Simulation summary

PdAg6Au12 (R-3)
functional: r2SCAN meta-GGA
states at Fermi level with spin-orbit coupling: 0.29 per eV per atom

Ba2Au6Ge (P-3m1)
functional: r2SCAN meta-GGA
states at Fermi level with spin-orbit coupling: 0.31 per eV per atom

CaGaSn2 (I4/mmm)
functional: r2SCAN meta-GGA
states at Fermi level with spin-orbit coupling: 0.43 per eV per atom

Zr3Pt2AuAl3 (P-62m)
functional: r2SCAN meta-GGA
states at Fermi level with spin-orbit coupling: 0.45 per eV per atom